Simulation summary

We ran r²SCAN+rVV10 on a freestanding HfO2 membrane with (011) faces and 8 cation layers, derived from the polar oIII polymorph (Pca2_1) (polar axis along c, 1×2 cell, OH⁻ added to the positive face and H⁺ to the negative face, 3 of each per 74 Å² cell) (remark: not checked against measurements; it may have no barrier to the lower form; sensitive to the arrangement of H; only metastable) and found that its difference in vacuum energy level, positively poled face minus negatively poled face is 0.16 eV. We ran HSE06 on r²SCAN+rVV10 geometries on a freestanding ZrO2 membrane with (001) faces and 8 cation layers, derived from the polar oIII polymorph (Pca2_1) (polar axis ∥ c, H2O coverage of 2 per 27 Å² cell on each face, face signs from as-cut P) (remark: not checked against measurements; the film left that phase as it relaxed, and what it became depends on the search; sensitive to the arrangement of H) and found that its difference in vacuum energy level, positively poled face minus negatively poled face is -0.01 eV. When a wurtzite GaN (0001) slab model (space group P63mc, 6 cation layers, no substrate) (cell: 2×2, cell area: 35 Å², adsorbates per cell: 2 × (F⁻ on positive face + H⁺ on negative face)) is calculated with LDA on r²SCAN+rVV10 geometries (remark: not checked against measurements; unsure, as the film's gap is nearly or fully closed in r2SCAN+rVV10; sensitive to the arrangement of H), the difference in vacuum energy level, positively poled face minus negatively poled face is -0.56 eV.